1. wurtzite AlN [P6₃mc, #186], zinc incorporated on the aluminum sublattice (Zn(Al)), charge 0, spin 1/2, about C3v symmetry, nucleus: Al with 4 N at 1.89 to 1.90 Å, 2.89 Å from the atom with the most spin: PBEsol on HSE06 geometries aluminum-27 nuclear quadrupole coupling eQV_zz/h 1.53 MHz, ∫(ρ↑ − ρ↓) dV over the atom's Voronoi cell -0.001 electrons
2. bare RuO2(110), ordered monolayer of the amine C6H7N (R-NH2 → RNH2*, R = phenyl), 5.1 molecules per nm², 2 per cell: optB88-vdW on rev-vdW-DF2 geometries (remark: not checked against measurements; r2SCAN+rVV10's magnetism here may be an artefact; without spin, though the layer may be magnetic) energy of reaction per attached molecule starting from the unfunctionalised substrate and the gas (negative if downhill) -1.65 eV
3. MoSi₂ [I4/mmm, #139], niobium interstitial (Nbᵢ): RPBE on r2SCAN geometries (remark: not checked against measurements; may not be converged with the cell's size; it pushes an atom of Mo off its site) Nb defect formation energy (reference: elemental bulk Nb) 6.70 eV
4. baddeleyite-type HfO₂, copper-tin pair (Cuᵢ–Sn(Hf)), minimum-energy configuration at every charge state: HSE06 (remark: not checked against measurements) shift of the defect formation energy on -1.5% hydrostatic volume change, q = -1, Fermi level pinned at the valence band maximum 369 meV, shift of the defect formation energy on +1.5% hydrostatic volume change, q = -1, Fermi level pinned at the valence band maximum -358 meV, strain-induced shift in formation energy under -2% in-plane biaxial strain on (001), q = -1, EF = E_VBM 641 meV, strain-induced shift in formation energy under +2% in-plane biaxial strain on (001), q = -1, EF = E_VBM -703 meV, change in defect formation energy at -1% strain under uniaxial stress along [100], charge state -1, Fermi level at the VBM 142 meV, change in defect formation energy at +1% strain under uniaxial stress along [100], charge state -1, Fermi level at the VBM -146 meV
5. wurtzite GaN, magnesium-boron pair (Mg(Ga)–B(Ga)), minimum-energy configuration at every charge state: HSE06 (remark: not checked against measurements) lowest principal value of the force dipole tensor at defect charge q = 0 (positive when it dilates the crystal) -10.9 eV, middle principal value of the elastic dipole tensor Pij at q = 0 (positive = expands the crystal) -5.2 eV, largest principal value of the elastic dipole tensor in charge state 0 (positive for lattice expansion) 2.9 eV
6. Ga vacancy with added 3 H near the interface of Al₂SiO₅ on GaN(0001), depth 3.5 Å in the GaN, Ga-polar (0001) face against Al₂SiO₅, interface 1: TASK (remark: one site in one model; a metastable level in HSE06; includes a wider rearrangement of the stack; an unsure charge correction; its depth differs with its charge; the same calculation in HSE06 missed its lab check) thermodynamic charge transition level ε(+5/+4) referenced to the GaN valence band maximum 1.03 eV, thermodynamic charge transition level ε(+4/+3) referenced to the GaN valence band maximum 1.56 eV, thermodynamic charge transition level ε(+3/+2) referenced to the GaN valence band maximum 1.19 eV
7. amorphous ternary oxide containing indium and gallium in a mole ratio of 1 to 2, Ga atom (bonded to 5 O and 1 H; to 5 O without the defect; 2.11 Å from the defect) at an O vacancy with one H 4.3 Å away (charge +1; as H on metal; the missing O was bonded to 1 In and 2 Ga; the metals nearest to the vacant site are Ga at 1.9 Å, In at 2.0 Å, Ga at 2.3 Å, In at 2.9 Å and Ga at 3.5 Å): r²SCAN (remark: such values missed their lab check; a learned potential made the glass) ⁷¹Ga quadrupolar coupling constant C_Q -20.0 MHz, electric field gradient asymmetry parameter 0.71
8. gaseous Mo(PH3)⁻, sextet, in loosely held pieces, anion of: (phosphine)molybdenum: ωB97X-D3(BJ) q_Hirshfeld(Mo) -0.88 e, Hirshfeld ρs(Mo) 4.97
9. amorphous InGaZnO_x (In/Ga/Zn molar ratio 1/2/1), O atom (bonded to 2 In and 1 Ga; 2.58 Å from the defect) at interstitial H (charge +1; as a hydroxyl; nearest metals Ga at 2.4 Å, Ga at 2.5 Å, In at 2.6 Å, Ga at 2.7 Å and In at 3.0 Å): HSE06 on r2SCAN geometries (remark: such values missed their lab check; a learned potential made the glass) ¹⁷O quadrupole coupling C_Q (eQV_zz/h) 4.08 MHz
10. V_As near the HfO₂/GaAs(001) interface (Ga-terminated GaAs), 4.7 Å into the GaAs from interface 1, the upper cation-terminated (001) face of GaAs against HfO2, at a site bonded to 4 Ga, Fermi level at the VBM of GaAs, against grey As: HSE06 (remark: one site in one model; the defect moves or rebonds away from this site; not converged with the cell's size; not checked against measurements) defect formation energy in charge state -2 5.58 eV
11. a free-standing (101) film of 12 cation layers cut from polar orthorhombic (Pca21) Hf0.5Zr0.5O2, polar axis c, Hf and Zr in alternate planes, with 3 H2O taken up on each face and 1 × (H⁺ taken off on the positive face and H⁺ added on the negative face) per 37 Å² cell: r2SCAN on r2SCAN+rVV10 geometries (remark: not checked against measurements; the bare film is only metastable) ΔE per cell for H₂O uptake by the bare film (ΔE < 0 is favorable) -10.117 eV
12. Pb-doped β-Ga₂O₃ (C2/m, 4.17% of Ga sites substituted, 1.6×10²¹ cm⁻³), uncharged dopants in a regular array, each next to 6 oxygen atoms, r2SCAN lattice as before doping, mirror-only site symmetry, SOC ignored: TASK on r2SCAN geometries (remark: not checked against measurements; another form is close in energy, and other methods may prefer it) total moment μ_tot per dopant 1 Bohr magnetons, magnetic moment of the lead atom 0.38 Bohr magnetons, magnetic moment on the nearest neighbors of Pb 0.61 Bohr magnetons
13. Mo₃Si [Pm3̄n, #223], boron interstitial (Bᵢ), in equilibrium with B₂H₆ and H₂ at 1 bar each, compound phases excluded: r²SCAN (remark: not checked against measurements) log₁₀ solubility of B (B/host atomic ratio) at 100 °C -39.8, log₁₀ solubility of B (B/host atomic ratio) at 400 °C -19.4, log₁₀ solubility of B (B/host atomic ratio) at 800 °C -9.9
14. the aqueous conversion of [Mn(HNO3)(OH)(H2O)4]²⁺ (octahedral, quintet, ligand bound by 1 O, protonated at O) to [Mn(NO3)(H2O)5]²⁺ (octahedral, quintet, ligand bound by 1 O), balanced by liquid water; ligand, in any protonation state: nitrate: ωB97M-V/SMD//B3LYP-D4 with no outer waters (remark: not checked against measurements) standard ΔG at 25 °C -11.0 kJ mol⁻¹
15. the reaction Ir(EtCp)(CO)2* → Ir(EtCp)(CO)* + CO* on Ir(111): harmonic transition-state theory on RPBE//rev-vdW-DF2 (remark: an adsorbate's ring lies on the surface, and has nearly left its metal) log10(k1/s⁻¹), forward step, T = 200 °C 13.0, log10(k1/s⁻¹), forward step, T = 300 °C 13.1, log10(k1/s⁻¹), forward step, T = 400 °C 13.1
16. adsorbate-free β-Si₃N₄(0001), C atom (bonded to 3 H and C; 2.3 Å above the adsorbate-free surface's top heavy atom) of intact adsorbed SiH2(NHtBu)2, 0.67 nm⁻² coverage: r2SCAN on r2SCAN+rVV10 geometries (remark: the surface is metastable, as it has a lower form; partly dissociated, with a bond stretched by over 18%; at best metastable, as a reacted form is lower) ground-state partial charge on C from Bader analysis -0.03 e, final-state Bader charge of C, including the core-hole charge -1.11 e, gain in QTAIM electron population of the adsorbate due to the core hole (exaggerates the charge transfer) 0.12
17. amorphous InGaZnO_x (In/Ga/Zn molar ratio 1/4/1), O atom (neighbours Ga at 1.80 Å (which has 4 O), Ga at 1.85 Å (4 O), Ga at 2.30 Å (4 O); 2.71 Å from the defect) at an O vacancy (charge +1; the missing O was bonded to 2 Ga and 1 Zn; nearest metals Ga at 1.7 Å, Ga at 2.5 Å, Zn at 2.6 Å, Ga at 2.9 Å and Ga at 3.5 Å): LAK on r2SCAN geometries (remark: a learned potential made the glass; it may ionize in a larger cell; this form is never the stable one in HSE06) s-channel spin population in the atom's projector augmented-wave sphere 0.013 electrons, p-electron spin moment of the atom within its PAW sphere 0.031 electrons
18. BN [F4̄3m, #216], hydrogen-vacancy pair (Hᵢ–Va(N)), charge +1, spin 1/2, about C3v symmetry, nucleus: H with 1 B at 1.22 Å, part of the defect and with the most spin: r2SCAN on HSE06 geometries isotropic ¹H HFCC a_iso 133 MHz, axial component b of the ¹H hyperfine tensor (with A∥ = a + 2b) 29.5 MHz, ∫(ρ↑ − ρ↓) dV over the atom's Voronoi cell 0.161 electrons
19. the reaction CH3OH* → CH3* + OH* on Si/Ti-terminated Ti5Si3(0001): rev-vdW-DF2 (remark: the program warned about an electronic state) C-O separation at the saddle point for the dissociating bond 1.85 Å, imaginary frequency of the transition state (magnitude, rigid slab) 531 1/cm, q_ads(TS), net Bader charge -0.40 e, zero-point energy contribution to the forward activation barrier -0.16 eV
20. ligand redistribution HfH₃I(g) + BH₃(g) → HfH₄(g) + BH₂I(g): ωB97X-D3(BJ) length of the new hafnium–hydrogen bond in the first reaction product 1.85 Å, Mayer's bond order for the new hafnium-hydrogen bond in the first-listed product 0.96, Hf Hirshfeld charge (first product) 0.76 e, new B–I bond length in the second product 2.10 Å, B–I Mayer bond order in the second product (new bond) 1.36, q_Hirshfeld(B) in product 2 0.12 e
21. an extra F atom in amorphous Cu50Ta50, mean over cells, without zero-point energy: PBEsol on rescaled r2SCAN geometries (remark: not checked against measurements; a learned potential made the glass) dissolution energy per atom from gaseous F₂ at the most stable site -2.25 eV
22. α-cristobalite SiO₂(101) with an F coverage of 4.9 nm⁻², ligand transfer F* + Htfac → tfac* + HF (tfac = trifluoroacetylacetonate), which hands tfac to a top Si atom (originally bonded to 3 O and 1 F), 1.63 nm² supercell: transition-state theory on ωB97M-V//r2SCAN+rVV10 (remark: r2SCAN+rVV10 missed its lab check on barriers; the products lie above the transition state) log10 of the reaction rate per free site (s⁻¹) from the gas at 1 Torr and 150 °C -8.7, log10 of the reaction rate per free site (s⁻¹) from the gas at 1 Torr and 250 °C -7.1, log10 of the reaction rate per free site (s⁻¹) from the gas at 1 Torr and 350 °C -6.1, log10 of the unimolecular rate constant in s⁻¹ at 150 °C, adsorbed state to transition state -2.5, log10 of the unimolecular rate constant in s⁻¹ at 250 °C, adsorbed state to transition state 0.2, log10 of the unimolecular rate constant in s⁻¹ at 350 °C, adsorbed state to transition state 2.0
23. monocation [Zr(C₆H₅O₇)(H₂O)₅]⁺ in water solution, square antiprismatic, singlet, ligand bound by 1 alcohol O and 2 carboxyl O, protonated at carboxyl O; ligand, in any protonation state: citrate: ωB97M-V/SMD//B3LYP-D4 with 12 explicit outer waters total IAO charge on the outer water molecules 0.40 e
24. single titanium adatom on 4H-SiC(0001) bearing one H on each top Si atom, reactive adsorption included: rev-vdW-DF2 (remark: the same calculation in r2SCAN+rVV10 missed its lab check; it reacts with the surface, and a lower structure may well be missing) adatom binding energy Eb, free-atom reference (positive = bound) 2.31 eV
25. non-crystalline Ga₂O₃, O atom (bonded to 3 Ga; 4.00 Å from the defect) (the higher in shift of 2 such) at interstitial H (charge -1; as a hydroxyl; nearest metals Ga at 2.4 Å, Ga at 2.6 Å, Ga at 3.0 Å, Ga at 3.4 Å and Ga at 3.4 Å): r²SCAN (remark: not checked against measurements; a learned potential made the glass; metals trap two of the electrons; includes a lasting rearrangement of the glass; without the cell's charged background, about 0.2 eV higher per unit of positive charge; with the core hole its sign may differ) initial-state contribution to the O 1s binding energy shift from the average over O atoms in the defect-free film 0.73 eV, O 1s binding energy shift without final-state effects, relative to the same atom in the absence of the defect 0.12 eV
26. NaCl-type GaN with 8.33% Be and 8.33% Sn substitution on the cation sublattice, zero stress, one Ga₄₀Be₄Sn₄N₄₈ special quasirandom structure (SQS): r2SCAN+rVV10 effective number of nearest neighbors of Ga 5.7, mean bond length at Ga sites 2.102 Å, effective number of nearest neighbors of Sn 6.0, mean bond length at Sn sites 2.161 Å, effective number of nearest neighbors of Be 3.0, mean bond length at Be sites 1.708 Å
27. SiHCl₃/Si-terminated CoSi₂(111) with an Co precoverage of 5.4 nm⁻², supercell area of 1.12 nm²: r2SCAN+rVV10//rev-vdW-DF2 (remark: the same calculation in rev-vdW-DF2 missed its lab check on clean surfaces; may include the slab's own magnetism; it may split as it lands) adsorption energy E_ads (negative = bound) -0.95 eV
28. CaTiO₃ in the perovskite structure with 4 Na and 4 Nb substituting for Ca and Ti, respectively, per 8 f.u., one SQS realization, zero-stress geometry, s.g. P1, a ≤ b ≤ c in pseudocubic notation: r2SCAN+rVV10 (remark: not checked against measurements) a-axis lattice constant 3.836 Å, b-axis length 3.850 Å, c lattice parameter 3.856 Å, cell volume per formula unit 56.93 Å3
29. Si at the Sn site of monolayer SnS in its puckered, phosphorene-type phase (free-standing): r2SCAN+rVV10 + spin-orbit coupling (remark: the same atoms are lower as another defect; one charge is never the lowest in HSE06 (negative U); such values missed their lab check) (-1/0) thermodynamic transition level above the valence band edge 2.14 eV, (-1/0) thermodynamic transition level below the conduction band edge -0.36 eV, ε(0/-1) − E_vac -2.82 eV
30. α-Al₂O₃ [R3̄c, #167], zinc-fluorine pair (Zn(Al)–F(O)), charge -1, spin 1/2, about C1 symmetry, nucleus: Al with 5 O at 1.83 to 2.00 Å, 3.27 Å from the atom with the most spin: PBEsol on HSE06 geometries (remark: this charge is never the stable one; the sign means little, as η is near 1) aluminum-27 nuclear quadrupole coupling eQV_zz/h -2.33 MHz
31. interstitial F near the interface of amorphous Al2O3 on amorphous InGaZn4O7, 0.3 Å into the amorphous Al2O3 from interface 1, bonded to 2 Al at charge +3, bonded to 1 Al + 1 Zn at charge -1, Fermi level at the VBM of amorphous InGaZn4O7, against F2 molecules: HISS (remark: one site in one model; includes a wider rearrangement of the stack; the defect moves or rebonds away from this site; not converged with the cell's size; its depth differs with its charge; not checked against measurements) defect formation energy in charge state +3 -4.63 eV
32. Y-doped BaZrO₃ perovskite with 1 Y on Zr sites and 1 interstitial hydrogen per 8 f.u., most stable configuration found, fully relaxed cell, P1 symmetry: r2SCAN+rVV10 (remark: not checked against measurements) maximum oxygen offset with respect to its site in the ideal structure 0.50 Å, average distance from H to its bonded neighbors 0.977 Å, minimum bond length around H 0.977 Å, effective number of neighbours coordinating hydrogen 1